First-principles data

tetragonal BaCu₉Si₄ in I4/mcm / r2SCAN / square root of the per-axis mean-square displacement (MSD) of Ba at 298 K 0.070 Å / square root of the per-axis mean-square displacement (MSD) of Cu at 298 K 0.081 Å / square root of the per-axis mean-square displacement (MSD) of Si at 298 K 0.076 Å